Calculated properties

| compound | space group | case | method | remark | result | observed |
|---|---|---|---|---|---|---|
| Au2Al2SeS3 | P1 | - | rMS-RPBEl | - | hole mass (harmonic mean over directions) 0.432 m_e; energy of mixing from AuAlS2 and AuAlSe2 in the C2/c structure 8.806 meV/atom | - |
| BaHfIrAl | F-43m | - | vdW-DF-C09 | - | volume 20.1 Å³/atom | - |
| Sr2NiCuP2 | Amm2 | - | r²SCAN | doubtful | density of states within about 0.4 eV of the Fermi level 0.374 states/eV per atom | - |
| BaInAl2Ge | Imm2 | - | HSEsol | - | density of states within about 0.2 eV of the Fermi level 0.273 states/eV per atom | - |
| Ge3Si | R3m | ε_biax = -1% in the (0001) plane | rMS-RPBEl | - | calculated smallest direct gap 0.687 eV | - |
| Sr2Au2NiO2Se2 | I4/mmm | - | r²SCAN | - | density of states within about 0.2 eV of the Fermi level 0.152 states/eV per atom; spin polarisation near the Fermi level -60.80 % | - |
| Ca2AuAg | P4/mmm | - | GGA-PBEsol | - | lowest optical phonon at the zone centre (negative if imaginary) 30.73 cm⁻¹; resistivity from phonons at 300 K (in the basal plane) 10.61 μΩ cm; resistivity from phonons at 300 K (along c) 10.72 μΩ cm; electron-phonon coupling constant λ 0.346; electrons' mean free path at 300 K 9.268 nm | - |
| HfZr3Pd2 | P4mm | - | SevenNet-0 (machine-learned potential) | - | energy of formation -0.48 eV/atom | - |
| CdMnSe2 | Pmm2 | - | r2SCAN+rVV10 | not the ground state | volume 26.8 Å³/atom | - |
| CuAu | P-3m1 | - | GGA-PBEsol | - | resistivity from phonons at 300 K (in the basal plane) 3.478 μΩ cm; resistivity from phonons at 300 K (along c) 5.247 μΩ cm; electron-phonon coupling constant λ 0.233; electrons' mean free path at 300 K 22.04 nm | CuAu (Fm-3m): resistivity = 14 μΩ cm (atomically disordered) |
| CdMgS2 | R3m | - | HSE | - | density 3.461 g/cm³; mean distance to the nearest neighbour 2.483 Å; lattice constant a 4.085 Å; lattice constant c 40.00 Å; mean distance from the Mg site to its 4 nearest neighbours 2.471 Å | - |
| InTaO4 | F-43m | - | GGA-PBEsol | - | calculated smallest direct gap 4.224 eV | - |
| BaMnGe | P4/nmm | - | GGA-PBEsol | doubtful: it relaxed to a cell whose proportions differ from the given one's by over 8%; without LO-TO splitting | top optical phonon 275 cm-1 | - |
| Ca2Cu4Se3S | Cm | - | HSE | - | energy of formation -1.05 eV/atom | - |
| HfTi2Rh2NiAl3 | Amm2 | - | r2SCAN+rVV10 | - | density of states within about 0.2 eV of the Fermi level 0.352 states/eV per atom | - |
| Be2Zn3CdTe6 | P1 | - | GGA-PBEsol | - | static permittivity 10.8 | - |